KAgMgF4 (potassium silver magnesium fluoride) (space group No. 107)
functional: r2SCAN shifted to the HSE06 gap
long-wavelength index of refraction: 1.51
ε∞: 2.27
refractive index n (λ = 589 nm): 1.52
Δn (long-wavelength limit): 0.010
Δn(589 nm): 0.011
Abbe value: 66

TiTa3O6 (space group R-3)
functional: r2SCAN+U shifted to the HSE06 gap
long-wavelength index of refraction: 3.02
ε∞: 9.12
refractive index n (λ = 589 nm): 3.10
Δn (long-wavelength limit): 0.243
Δn(589 nm): 0.323
direct absorption onset at α = 1 μm⁻¹: 1.36 eV

K3Na3CdBr8 (potassium sodium cadmium bromide) (space group No. 166)
functional: r2SCAN+rVV10 shifted to the HSE06 gap
long-wavelength index of refraction: 1.69
ε∞: 2.85
refractive index n (λ = 589 nm): 1.72
Δn (long-wavelength limit): 0.000
Δn(589 nm): 0.000
Abbe value: 33

Gd7YO12 (space group I212121)
functional: r2SCAN shifted to the HSE06 gap
long-wavelength index of refraction: 1.95
ε∞: 3.79
refractive index n (λ = 589 nm): 1.98
Δn (long-wavelength limit): 0.000
Δn(589 nm): 0.000
Abbe value: 41

C3Cs2O9Sr2 (space group No. 199)
functional: r2SCAN shifted to the HSE06 gap
long-wavelength index of refraction: 1.63
ε∞: 2.66
refractive index n (λ = 589 nm): 1.65
Abbe value: 63
direct absorption onset at α = 1 μm⁻¹: 6.83 eV
calculated absorption onset relative to the band gap: 0.34 eV

C16H16CdO10S (space group C2)
functional: r2SCAN+rVV10 shifted to the HSE06 gap
long-wavelength index of refraction: 1.75
ε∞: 3.05
refractive index n (λ = 589 nm): 1.79
Δn (long-wavelength limit): 0.110
Δn(589 nm): 0.114
Abbe value: 25

Br6ClNb3S (space group No. 156)
functional: r2SCAN+rVV10 shifted to the HSE06 gap
long-wavelength index of refraction: 2.64
ε∞: 6.96
refractive index n (λ = 589 nm): 2.72
Δn (long-wavelength limit): 0.358
Δn(589 nm): 0.668
direct absorption onset at α = 1 μm⁻¹: 1.61 eV

LiSSeV (space group No. 164)
functional: r2SCAN shifted to the HSE06 gap
long-wavelength index of refraction: 3.28
ε∞: 10.8
refractive index n (λ = 589 nm): 3.11
Δn (long-wavelength limit): 0.924
Δn(589 nm): 0.613
direct absorption onset at α = 1 μm⁻¹: 1.56 eV